crystal  symmetry  case  method  remark  specific surface energy [J m-2]  experimental value
(11-20) N-phase sodium niobium oxide surface  -  8.2 Å slab  SevenNet-0 (machine-learned potential)  -  0.82  -
GeSi4C  P3m1  (11-20) surface, 7.2 Å film  PET-OMat-S (machine-learned potential)  -  0.76  -
rutile GeO2  P42/mnm  (100) surface, 11.1 Å film  PBE+D3(BJ)  doubtful: it includes the strain energy of another functional's geometry  1.25  -
(11-20) Al2CTe surface  R3m  12.7 Å slab  PBE+D3(BJ)  doubtful: it includes the strain energy of another functional's geometry  0.57  -
(001) B1 indium(III) nitride surface  -  11.6 Å slab  GGA-PBEsol  -  0.93  -
(0001) alpha-aluminum oxide surface  -  4.4 Å slab  GGA-PBEsol  doubtful: it includes the strain energy of another functional's geometry  1.88  Al2O3 (R-3c): mean surface energy 1 J/m² (from equilibrium with liquid nickel, sessile drop)
stishovite (SiO2)  P42/mnm  (001) surface, 5.4 Å film  non-SCC DFTB (tight binding)  -  0.40  SiO2 (amorphous): mean surface energy 0.259 J/m² (296 K, surface in air, HF solution calorimetry)
(111) tungsten surface  -  3.6 Å slab  EAM (force field)  -  3.25  W (Im-3m): mean surface energy 2.9 J/m² (crystal-vapour)
Ru2ZnGe  P4/mmm  (110) surface, 8.4 Å film  r²SCAN+rVV10  doubtful: it includes the strain energy of another functional's geometry  2.05  -
(100) beta-AlGaO3 surface  -  5.9 Å slab  GGA-PBE  -  0.58  -
NiSi  Pmmn  (010) surface, 13.1 Å film  GGA-PBEsol  -  1.93  -
MgTiAgTl  F-43m  (110) surface, 12.0 Å film  RPBE  doubtful: it includes the strain energy of another functional's geometry  0.64  -
(110) zincblende zinc sulphide surface  -  3.9 Å slab  PET-OMAD-S (machine-learned potential)  -  0.42  -
(110) PbSnTe2 surface  P4/mmm  19.4 Å slab  r²SCAN  doubtful  0.05  -
(010) orthorhombic KCNS surface  -  16.4 Å slab  GGA-PBE  doubtful: it includes the strain energy of another functional's geometry  0.16  -
(001) Li4PH surface  I41/a  9.0 Å slab  PET-OMat-S+D3(BJ) (machine-learned potential)  -  0.95  -
(001) nickel surface  -  6.9 Å slab  GGA-PBEsol  -  2.63  Ni (Fm-3m): mean surface energy 1.86 J/m²
(100) FeB-type titanium monosilicide surface  -  6.5 Å slab  GGA-PBE  doubtful: it includes the strain energy of another functional's geometry  2.46  -
FeCoNi  I4mm  (100) surface, 4.9 Å film  SevenNet-0 (machine-learned potential)  -  2.00  -
CdCl2  Pnnm  (001) surface, 5.8 Å film  GGA-PBEsol  -  0.36  -
(010) monoclinic digallium triselenide surface  -  6.0 Å slab  PET-OMAD-S (machine-learned potential)  -  0.35  -
Cd2MnS3  Imm2  (010) surface, 6.0 Å film  GGA-PBE  doubtful: it includes the strain energy of another functional's geometry  0.40  -
rock-salt RbF  Fm-3m  (001) surface, 5.7 Å film  GGA-PBE  -  0.14  -
(110) AlBAs2 surface  C2/m  10.5 Å slab  PET-MAD-S 1.6 (machine-learned potential)  -  0.97  -